Compound; Space group; System; Method; Remark; Result
NaRa2O6I; Fm-3m; -; TM; doubtful; hole effective mass m_h* harmonically averaged over directions 2.284 m0
ilmenite-type zinc metagermanate; R-3; +3% biaxial strain in the (11-20) plane; DFT (r2SCAN); doubtful: two programs disagree under PBEsol; lattice strain perpendicular to the (11-20) planes -1.817 %
ordered Sr0.5Ca0.5O2; P2/c; -; AFQMC; -; E_coh per atom 4.521 eV per atom
Zn3SSeTe; Imm2; -; PET-OMat-S (machine-learned potential); -; ΔE_f -0.63 eV per atom